Simulation summary

Cu3TaSe3S in No. 160
functional: DFT-r2SCAN
negative of the reaction energy for O2 uptake: 5.78 eV per molecule
first-step O2 uptake by mass: 3.1 %

Rb2ZnSb2Te5 in No. 11
functional: HSEsol
remark: the crystal is unstable
negative of the reaction energy for O2 uptake: 4.43 eV per molecule

Mo2SeS3 in No. 156
functional: r2SCAN+rVV10
remark: the crystal is unstable
negative of the reaction energy for O2 uptake: 4.29 eV per molecule